Calculated properties

crystal & space group & method & bulk modulus [GPa] \\
\hline
AgCuCdSiS$_4$ & No. 7 & DFT-r2SCAN & 71 \\